Simulation summary

Be$_2$Ni$_3$Si [P$\bar{3}$m1]
functional: r2SCAN
net magnetic moment: 0.0 μB/atom

WTiSr$_2$N$_4$ [P4mm]
functional: r2SCAN
net magnetic moment: 0.0 μB/atom

CoScC$_2$ [P4/nmm]
functional: r2SCAN
net magnetic moment: 0.0 μB/atom

MnLu$_2$BaO$_5$ [Pnma]
functional: r²SCAN+U
net magnetic moment: 0.0 μB/atom

LiLuF4 [P21/c]
functional: r2SCAN
net magnetic moment: 0.0 μB/atom

ScSbO3 [R-3]
functional: r²SCAN+rVV10
net magnetic moment: 0.0 μB/atom

copper(I) arsenide (Cu$_3$As) [P6$_3$/mmc]
functional: r2SCAN
net magnetic moment: 0.0 μB/atom

CoFe$_3$Hf$_2$ [R$\bar{3}$m]
functional: r2SCAN
net magnetic moment: 1.2 μB/atom

TiCoN$_2$ [I$\bar{4}$2d]
functional: r2SCAN
net magnetic moment: 0.0 μB/atom

VTaBaO$_6$ [P2$_1$]
functional: r²SCAN+rVV10
net magnetic moment: 0.0 μB/atom

gallium antimonate (GaSbO$_4$) [P$\bar{4}$2$_1$m]
functional: r2SCAN
net magnetic moment: 0.0 μB/atom

CsB3Se5 [P21/c]
functional: r2SCAN
net magnetic moment: 0.0 μB/atom

Mg4RhPd [F-43m]
functional: r2SCAN
net magnetic moment: 0.0 μB/atom

tin sesquiselenide (Sn$_2$Se$_3$) [P$\bar{3}$m1]
functional: rev-vdW-DF2
net magnetic moment: 0.0 μB/atom

NaY2InS4 [R-3m]
functional: r2SCAN
net magnetic moment: 0.0 μB/atom

Al$_3$Mn$_4$Si$_5$ [P2]
functional: r2SCAN
net magnetic moment: 0.0 μB/atom

distrontium silicate (Sr$_2$SiO$_4$) [Pnma]
functional: r2SCAN
net magnetic moment: 0.0 μB/atom

Sn$_2$CuNi$_2$Hf$_2$ScCaSb$_2$ [R3m]
functional: r2SCAN
net magnetic moment: 0.0 μB/atom

InLa$_6$Ba [P4/mmm]
functional: r2SCAN
net magnetic moment: 0.0 μB/atom

Cu2Ta4O11 [C2]
functional: r²SCAN+U
net magnetic moment: 0.0 μB/atom

FeSb2O(O3)F11 [P1]
functional: r²SCAN+U+rVV10
net magnetic moment: 0.0 μB/atom

Pb3ZnO4 [P213]
functional: HSE06
net magnetic moment: 0.0 μB/atom

InLiSi$_2$N$_4$ [I$\bar{4}$2m]
functional: r2SCAN
net magnetic moment: 0.0 μB/atom

Ba2ZrF8 [Pnma]
functional: r²SCAN+rVV10
net magnetic moment: 0.0 μB/atom

NdB2C [R-3m]
functional: r2SCAN
remark: 4f moments left out
net magnetic moment: 0.0 μB/atom

Ta$_7$AcO$_{19}$ [P1]
functional: HSE06
net magnetic moment: 0.0 μB/atom

CsHf2Zr4As3Te6 [C2/m]
functional: r2SCAN
net magnetic moment: 0.0 μB/atom

scheelite-type barium molybdate(VI)
functional: r2SCAN
net magnetic moment: 0.0 μB/atom

Zr$_7$Mg$_2$N$_9$ [P$\bar{3}$m1]
functional: r2SCAN
net magnetic moment: 0.0 μB/atom

YSiBrF4 [P21/m]
functional: r2SCAN
net magnetic moment: 0.0 μB/atom

Sc$_2$Mn$_5$S$_8$ [I4/mmm]
functional: r2SCAN
remark: the magnetic order is undecided
net magnetic moment: 0.3 μB/atom

MoCrO$_6$ [P2$_1$/c]
functional: r2SCAN
net magnetic moment: 0.0 μB/atom